Computed values

With rev-vdW-DF2, we obtain for the band of the skeletal bend at W bonded to five F and two O (mixed with the Hf-F stretch of F bonded to Hf and W; skeletal bend at Hf bonded to F and six O; the 2nd highest in wavenumber of 3 such; 3 modes per cell) at the reacting site after the step O-H* + WF6 → O-WF5* + HF on hydroxylated monoclinic HfO2(-111) with terminal and bridging OH densities of 2.3 and 2.3 nm⁻² respectively (A_cell = 1.3 nm²) (remark: such values missed their lab check in r2SCAN+rVV10; the product may have lower forms; less sure, as it couples to atoms that were held) an intensity-weighted centroid of the harmonic frequencies of 405 1/cm.